First-principles data

Q: What does DFT-PBE give for CdO<sub>6</sub>Sn<sub>2</sub>Zn in R3, rhombohedral (+3.6% uniaxial strain along [0001], other dimensions held)?
A: The energy relative to the unstrained cell is 6.095 meV/atom and the uniaxial stress, positive in tension is 4.175 GPa.

Q: What does PET-OMat-S+D3(BJ) (machine-learned potential) give for Li4TiO4 in Cmcm (+1% uniaxial strain along [001])?
A: The energy relative to the unstrained cell is 0.383 meV/atom and the uniaxial stress, positive in tension is 1.232 GPa.

Task: estimate the RPBE result for spinel cadmium indate in Fd-3m, cubic (-3% biaxial strain in the (110) plane, other dimensions held).
Answer: energy relative to the unstrained cell 23.27 meV/atom and mean in-plane stress, positive in tension -8.782 GPa

Q: What does PET-MAD-S 1.6 (machine-learned potential) give for Ge<sub>3</sub>Si<sub>5</sub>Ti<sub>8</sub> in P2/m, monoclinic (+3% biaxial strain in the (001) plane)?
A: The energy relative to the unstrained cell is 12.06 meV/atom and the mean in-plane stress, positive in tension is 4.158 GPa.

Q: What does DFT-PBE give for Zn2SnSiO6 in R3 (+1.12% shear strain between [0001] and [1-100])?
A: The energy relative to the unstrained cell is 0.347 meV/atom and the shear stress is 0.960 GPa.

Q: What does MACE-MPA-0 (machine-learned potential) give for BaPbSn2S4 in C2/m (+1% biaxial strain in the (010) plane)?
A: The energy relative to the unstrained cell is 0.987 meV/atom and the mean in-plane stress, positive in tension is 0.551 GPa.

Task: estimate the SevenNet-0 (machine-learned potential) result for K2MgH4 in I4/mmm (+1.2% biaxial strain in the (001) plane).
Answer: energy relative to the unstrained cell 0.838 meV/atom and mean in-plane stress, positive in tension 0.693 GPa

Task: estimate the SevenNet-0 (machine-learned potential) result for CSi<sub>3</sub> in P3m1, trigonal (+1.6% biaxial strain in the (0001) plane) (remark: doubtful: it relaxed to a cell whose proportions differ from the given one's by over 8%).
Answer: energy relative to the unstrained cell 1.592 meV/atom and mean in-plane stress, positive in tension 1.065 GPa

Task: estimate the MACE-MPA-0 (machine-learned potential) result for molybdenum diphosphide in C2/m, monoclinic (-2% uniaxial strain along [010]).
Answer: energy relative to the unstrained cell 4.312 meV/atom and uniaxial stress, positive in tension -4.633 GPa

Task: estimate the PET-OMat-S (machine-learned potential) result for SiO2 in Ima2 (+0.5% biaxial strain in the (001) plane).
Answer: energy relative to the unstrained cell 0.359 meV/atom and mean in-plane stress, positive in tension 0.601 GPa

Task: estimate the DFT-PBEsol result for InAlO3 in R32 (-0.5% biaxial strain in the (0001) plane).
Answer: energy relative to the unstrained cell 0.730 meV/atom and mean in-plane stress, positive in tension -2.107 GPa

Q: What does SevenNet-l3i5 (machine-learned potential) give for PbSi5N8 in R-3m (+1.5% biaxial strain in the (0001) plane, other dimensions held)?
A: The energy relative to the unstrained cell is 8.216 meV/atom and the mean in-plane stress, positive in tension is 8.747 GPa.

Q: What does MACE-MPA-0 (machine-learned potential) give for Ag<sub>5</sub>CuSn<sub>2</sub> in Pmm2, orthorhombic (+3% biaxial strain in the (001) plane, other dimensions held)?
A: The energy relative to the unstrained cell is 13.57 meV/atom and the mean in-plane stress, positive in tension is 3.571 GPa.

Q: What does Stillinger-Weber (force field) give for Cd2SSe in P3m1 (-1% biaxial strain in the (0001) plane)?
A: The energy relative to the unstrained cell is 2.083 meV/atom and the mean in-plane stress, positive in tension is -1.292 GPa.

Q: What does PET-OMAD-S (machine-learned potential) give for silver in Fm-3m, cubic (+2.4% uniaxial strain along [110])?
A: The energy relative to the unstrained cell is 2.793 meV/atom and the uniaxial stress, positive in tension is 2.171 GPa.

Task: estimate the MACE-MPA-0 (machine-learned potential) result for C<sub>2</sub>SiTaTi<sub>2</sub> in P3m1, trigonal (+1.5% shear strain between [1-100] and [11-20]).
Answer: energy relative to the unstrained cell 1.172 meV/atom and shear stress 2.041 GPa

Task: estimate the MACE-MPA-0+D3(BJ) (machine-learned potential) result for zirconium diselenide in P-3m1, trigonal (+2% uniaxial strain along [1-100], other dimensions held).
Answer: energy relative to the unstrained cell 3.183 meV/atom and uniaxial stress, positive in tension 2.033 GPa

Task: estimate the PET-OMat-S+D3(BJ) (machine-learned potential) result for yttrium scandate in P6<sub>3</sub>/mmc, hexagonal (-1.5% biaxial strain in the (0001) plane).
Answer: energy relative to the unstrained cell 5.772 meV/atom and mean in-plane stress, positive in tension -4.700 GPa

Task: estimate the DFT-PBEsol result for HgS<sub>2</sub>Zn in P3m1, trigonal (+4.5% shear strain between [1-100] and [11-20]).
Answer: energy relative to the unstrained cell 2.848 meV/atom and shear stress 0.905 GPa

Q: What does PET-OMAD-S (machine-learned potential) give for antifluorite dipotassium oxide (+1.6% uniaxial strain along [111], other dimensions held)?
A: The energy relative to the unstrained cell is 0.607 meV/atom and the uniaxial stress, positive in tension is 0.549 GPa.

Task: estimate the EAM (force field) result for TiWAl6 in C2/m (+3% uniaxial strain along [010]) (remark: doubtful: it relaxed to a cell whose proportions differ from the given one's by over 8%).
Answer: energy relative to the unstrained cell 1.939 meV/atom and uniaxial stress, positive in tension 1.131 GPa

Q: What does DFT-PBEsol give for As<sub>4</sub>Nb<sub>2</sub>P<sub>3</sub>SbTa<sub>2</sub> in Cm, monoclinic (-1.5% biaxial strain in the (010) plane)?
A: The energy relative to the unstrained cell is 8.981 meV/atom and the mean in-plane stress, positive in tension is -5.435 GPa.

Task: estimate the DFT (LDA) result for Al2PAs in P3m1 (+2% biaxial strain in the (0001) plane, other dimensions held).
Answer: energy relative to the unstrained cell 10.29 meV/atom and mean in-plane stress, positive in tension 3.739 GPa

Q: What does SevenNet-l3i5 (machine-learned potential) give for HfN<sub>5</sub>Ti<sub>2</sub>Zr<sub>2</sub> in R-3m, rhombohedral (-0.8% biaxial strain in the (0001) plane)?
A: The energy relative to the unstrained cell is 1.751 meV/atom and the mean in-plane stress, positive in tension is -3.155 GPa.